DFT (PBEsol) run on AlFe₂ in P-3m1, (0001) slab, d_slab = 10.2 Å (remark: doubtful) finished: magnetocrystalline anisotropy constant times film thickness, K·t (positive for an easy axis) = -0.644 mJ/m²
DFT (PBEsol) run on Al₂PAs in P-4m2, As-site Si (Si(As)), 1 of 8 replaced (remark: doubtful) finished: total spin magnetic moment of the cell = 0.329 Bohr magnetons, maximum site-projected spin moment = 0.055 Bohr magnetons
BLYP run on Mg2STe in I-42d, (110) surface, 10.7 Å film finished: surface formation energy = 0.3 J/m2
HSE06 hybrid DFT run on Cd₃ZnSi₄As₈ in C2 finished: calculated E_gap = 1.5 eV